crystal, space group, system, theory, remark, result
otherwise H-covered Si(110), -, "band of the bend of SiH bonded to two Cl and Si (the lower in wavenumber of 2 such; one mode per cell) at the reacting site after the step SiH2Cl2(g) → SiHCl2* + H* (at two bonded surface atoms (bare Si and bare Si)), 1.3 nm² cell", DFT (PBEsol), not checked against measurements; the product may have lower forms, "infrared intensity (per cell, field normal to the surface) 52 km/mol"
LuAl₂, Fd3̄m, Al on the Lu site, r²SCAN + defect scattering theory, not checked against measurements, residual resistivity in the dilute limit 20.4 μΩ cm per at.%